First-principles data

chalcopyrite SnCdAs$_{2}$ [#122], bismuth replacing arsenic, substituted fraction x = 1/16 / LDA / calculated energy separation between the highest filled and lowest empty states 0.000 eV
K2TaNbO6 [I4mm] / WC / heat of formation -2.67 eV atom⁻¹
Ti2V3Si4 [P21/c] / LDA / electronic DOS in a window of about ±0.4 eV centered on the Fermi energy 0.555 states/eV per atom
CuAg$_{8}$ [#2], (100) surface, thickness t = 9.4 Å / HSE06 / electronic DOS in a window of about ±0.2 eV centered on the Fermi energy 0.225 states/eV per atom